Calculations on the (010) facet of FeCo3Pd3 (#44) (7.1 Å thick film) with HSE06 yield a calculated band gap of 0.0 eV. Calculations on the (010) facet of PtAg (#59) (4.7 Å thick film) with HSEsol+SOC yield a calculated band gap of 0.0 eV. With HSE06, we obtain for the (001) facet of ScAgSe2 (#19) (13.1 Å thick film) a calculated band gap of 1.7 eV. With HSEsol, we obtain for the (110) facet of Y5Ag (#123) (5.0 Å thick film) a calculated band gap of 0.0 eV. Calculations on the (110) facet of ZrNbMn2 (#123) (4.3 Å thick film) with PBEsol+DMFT yield a calculated band gap of 0.0 eV. With HSE06, we obtain for La2YGa6 (#166) a calculated band gap of 0.0 eV. Calculations on ZnSiCS (P3m1) with LDA yield a calculated band gap of 1.3 eV. Calculations on the (001) facet of Ni4Au2Sn7 (#12) (8.2 Å thick film) with r2SCAN+rVV10 yield a calculated band gap of 0.0 eV. With HSE06, we obtain for the (010) surface of Ca2ScOsO6 (P21/c) (8.4 Å film) (remark: not the ground state) a calculated band gap of 1.9 eV. With HISS+SOC, we obtain for InSnI3 (#12) a calculated band gap of 2.1 eV. With SOGGA, we obtain for the (110) facet of Mo2RuCu (#99) (9.0 Å thick film) a calculated band gap of 0.0 eV. Calculations on the (11-20) facet of Sr4Te3 (#166) (11.5 Å thick film) with vdW-DF-cx yield a calculated band gap of 0.0 eV. Calculations on ordered Hf0.75Ti0.25Te2 (#166) with HISS yield a calculated band gap of 0.0 eV. Calculations on the (11-20) facet of RbY2TlS4 (#187) (4.0 Å thick film) with HISS yield a calculated band gap of 4.1 eV. With HISS, we obtain for the (110) facet of ordered InP0.5Sb0.5 (#122) (4.4 Å thick film) a calculated band gap of 2.3 eV. Calculations on the (110) facet of HfCoNiGa (#216) (8.5 Å thick film) with PBEsol yield a calculated band gap of 0.0 eV. Calculations on Cs10AgAuO4Te2 (I4/mmm) with r2SCAN yield a calculated band gap of 1.4 eV. With HISS, we obtain for the (100) surface of Cs2YbCl4 (I4/mmm) (10.6 Å film) a calculated band gap of 3.3 eV. Calculations on the (010) facet of W2Ga2Al7 (#12) (12.2 Å thick film) with HISS+SOC yield a calculated band gap of 0.0 eV. Calculations on the (100) surface of LaCoGeN (P4/nmm) (5.7 Å film) with HSE06 yield a calculated band gap of 0.0 eV. With HISS+SOC, we obtain for Ga5PAs3Sb (Cm) a calculated band gap of 1.4 eV. Calculations on the (010) surface of CdZn4Se2Te3 (Cm) (6.3 Å film) with HSE06 yield a calculated band gap of 2.6 eV. With PBEsol, we obtain for the (10-10) facet of Zr2Ni4InGa (#164) (10.8 Å thick film) a calculated band gap of 0.0 eV. Calculations on 3R-WS2 (R3m) with HSE06+D3(BJ) yield a calculated band gap of 1.6 eV. Measurements on it find an optical gap of 2.07 eV (3R).